First-principles data

formula & symmetry & method & average interband dielectric loss factor ε″ over the 800–2500 nm band \\
\hline
PdTa$_2$S$_5$ & C2/m, no. 12 & DFT-r2SCAN & 12 \\
BiSc$_2$ & I4/mmm, no. 139 & DFT-r2SCAN & 16 \\
Ir$_{12}$Y$_2$P$_7$ & P$\bar{3}$, no. 147 & DFT-r2SCAN & 23 \\
AuAg$_2$GeSe$_4$ & I$\bar{4}$, no. 82 & r²SCAN+rVV10 & 7.7 \\
SnIr$_2$La$_4$ & Cmcm, no. 63 & DFT-r2SCAN & 27 \\
Ga$_2$PtTi$_2$ & P4/mbm, no. 127 & DFT-r2SCAN & 29 \\
CuZrGeSb & P4/nmm, no. 129 & DFT-r2SCAN & 31 \\
La2YMgC & P4/mmm & DFT-r2SCAN & 24 \\
VMnGa2 & P4/mmm & DFT-r2SCAN & 40 \\
AgPd$_3$K$_2$ & R$\bar{3}$m, no. 166 & DFT-r2SCAN & 12 \\
Rh$_2$Ba$_2$Ge & C2/c, no. 15 & DFT-r2SCAN & 25 \\
InZn$_2$Au$_5$ & Cmmm, no. 65 & DFT-r2SCAN & 38 \\